Calculated properties

When the (100) surface of Hf2Zr2AuCu (C2/m) (film 5.6 angstroms in thickness) is calculated with GGA-PBEsol, the mean nearest-neighbour (NN) spacing is 2.768 angstrom, the film thickness t from the outermost nuclear positions is 3.405 angstrom and the shortest nearest-neighbor distance is 2.725 angstrom.

We ran GGA-PBEsol on the (001) surface of rock-salt CsCl (Fm-3m) (13.8 Å film) and found that its mean nearest-neighbour (NN) spacing is 3.411 angstrom, its film thickness t from the outermost nuclear positions is 10.31 angstrom and its shortest nearest-neighbor distance is 3.407 angstrom.

When the (0001) surface of quartz (SiO2) (P3221) (film 5.5 angstroms in thickness) is calculated with r²SCAN, the mean nearest-neighbour (NN) spacing is 1.567 angstrom, the film thickness t from the outermost nuclear positions is 4.516 angstrom and the shortest nearest-neighbor distance is 1.514 angstrom.

When a freestanding sheet of Al2TeSe (R3m) (3-layer-thick film) is calculated with PBE+D3(BJ), the mean nearest-neighbour (NN) spacing is 2.549 angstrom, the out-of-plane distance between the outermost atoms is 21.67 angstrom and the average layer-to-layer distance is 8.326 angstrom.

When a sheet of Pt4Se5STe2 is calculated with PBE+D3(BJ), the mean nearest-neighbour (NN) spacing is 2.534 angstrom, the out-of-plane distance between the outermost atoms is 7.676 angstrom, the lattice parameter a is 3.790 angstrom, the b is 6.557 angstrom, the Se–neighbour distance averaged over the 3 closest atoms is 2.551 angstrom and the S–neighbour distance averaged over the 3 closest atoms is 2.443 angstrom.

We ran PBE+D3(BJ) on a sheet of WSSe (R3m) (4 layers) and found that its mean nearest-neighbour (NN) spacing is 2.454 angstrom, its out-of-plane distance between the outermost atoms is 22.07 angstrom and its average layer-to-layer distance is 6.268 angstrom.

We ran GGA-PBEsol on the (11-20) surface of HgZnSSe (R3m) (film 12.2 angstroms in thickness) and found that its mean nearest-neighbour (NN) spacing is 2.371 angstrom, its film thickness t from the outermost nuclear positions is 10.71 angstrom and its shortest nearest-neighbor distance is 2.256 angstrom.

When the (001) surface of monoclinic ZnWO4 (film 5.0 angstroms in thickness) is calculated with GGA-PBE, the mean nearest-neighbour (NN) spacing is 1.808 angstrom, the film thickness t from the outermost nuclear positions is 4.248 angstrom and the shortest nearest-neighbor distance is 1.786 angstrom.

We ran GGA-PBE on the (001) surface of NaLuO2 (I41/amd) (10.1 Å film) and found that its mean nearest-neighbour (NN) spacing is 2.191 angstrom.

When a sheet of PdTaNbSe6 (Cm) (1 layer) is calculated with rVV10, the mean nearest-neighbour (NN) spacing is 2.569 angstrom, the out-of-plane distance between the outermost atoms is 3.966 angstrom, the lattice parameter a is 3.422 angstrom and the b is 19.22 angstrom.

We ran GGA-PBEsol on the (010) surface of CoNi2Al3 (P21/m) (film 4.0 angstroms in thickness) and found that its mean nearest-neighbour (NN) spacing is 2.450 angstrom, its film thickness t from the outermost nuclear positions is 2.265 angstrom and its shortest nearest-neighbor distance is 2.433 angstrom.

We ran GGA-PBEsol on the (11-20) surface of Mg2ZnS3 (P-3m1) (9.1 Å film) and found that its mean nearest-neighbour (NN) spacing is 2.416 angstrom, its film thickness t from the outermost nuclear positions is 7.658 angstrom and its shortest nearest-neighbor distance is 2.298 angstrom.

When a (001) film of CuAuSn (about 13 Å thick ({001} on the underlying tetragonal axes), with In for the outermost Sn) is calculated with GGA-PBEsol, the mean nearest-neighbour (NN) spacing is 2.684 angstrom, the out-of-plane distance between the outermost atoms is 10.28 angstrom and the distance from a substituted site to the nearest host atom in the film is 2.816 angstrom.

We ran GGA-PBE on a (110) surface slab of InP (t ≈ 8 Å, outermost P atoms replaced with N) and found that its mean nearest-neighbour (NN) spacing is 2.287 angstrom, its out-of-plane distance between the outermost atoms is 5.434 angstrom and its distance from a substituted site to the nearest host atom in the film is 2.148 angstrom.

We ran GGA-PBE on a (001) surface slab of Sr2MnO4 (t ≈ 12 Å, outermost Sr atoms replaced with Ca) and found that its mean nearest-neighbour (NN) spacing is 2.083 angstrom, its out-of-plane distance between the outermost atoms is 10.14 angstrom and its distance from a substituted site to the nearest host atom in the film is 2.478 angstrom.

We ran DFT-LDA on the (10-10) surface of Fe2P-type Pd2Si (film 16.7 angstroms in thickness) and found that its mean nearest-neighbour (NN) spacing is 2.405 angstrom, its film thickness t from the outermost nuclear positions is 15.09 angstrom and its shortest nearest-neighbor distance is 2.325 angstrom.

We ran GGA-PBEsol on the (010) surface of HfZrO4 (Pc) (film 5.0 angstroms in thickness) and found that its mean nearest-neighbour (NN) spacing is 1.999 angstrom, its film thickness t from the outermost nuclear positions is 4.187 angstrom and its shortest nearest-neighbor distance is 1.950 angstrom.

When the (110) surface of D03 TaW3 (film 4.5 angstroms in thickness) is calculated with GGA-PBEsol, the mean nearest-neighbour (NN) spacing is 2.609 angstrom, the film thickness t from the outermost nuclear positions is 2.350 angstrom and the shortest nearest-neighbor distance is 2.584 angstrom.

We ran rev-vdW-DF2 on a freestanding sheet of rhombohedral GeSe (R3m) (layer count 1) and found that its mean nearest-neighbour (NN) spacing is 2.556 angstrom, its out-of-plane distance between the outermost atoms is 1.455 angstrom and its lattice parameter a is 3.640 angstrom.

We ran GGA-PBEsol on the (110) surface of AuCu2Al (Pmmm) (4.4 Å film) and found that its mean nearest-neighbour (NN) spacing is 2.590 angstrom, its film thickness t from the outermost nuclear positions is 2.450 angstrom and its shortest nearest-neighbor distance is 2.550 angstrom.

When the (110) surface of NiAg (Pm-3m) (film 4.2 angstroms in thickness) is calculated with GGA-PBEsol, the mean nearest-neighbour (NN) spacing is 2.531 angstrom, the film thickness t from the outermost nuclear positions is 2.847 angstrom and the shortest nearest-neighbor distance is 2.497 angstrom.

We ran GGA-PBEsol on the (110) surface of Zr2PtCu (P4/mmm) (9.4 Å film) and found that its mean nearest-neighbour (NN) spacing is 2.705 angstrom, its film thickness t from the outermost nuclear positions is 7.233 angstrom and its shortest nearest-neighbor distance is 2.685 angstrom.

When the (10-10) surface of MoCrC2 (P-3m1) (film 7.3 angstroms in thickness) is calculated with GGA-PBEsol (remark: doubtful), the mean nearest-neighbour (NN) spacing is 2.011 angstrom, the film thickness t from the outermost nuclear positions is 5.934 angstrom and the shortest nearest-neighbor distance is 1.939 angstrom.

When the (11-20) surface of CdSiCTe (P3m1) (7.7 Å film) is calculated with GGA-PBEsol, the mean nearest-neighbour (NN) spacing is 2.068 angstrom, the film thickness t from the outermost nuclear positions is 6.262 angstrom and the shortest nearest-neighbor distance is 1.740 angstrom.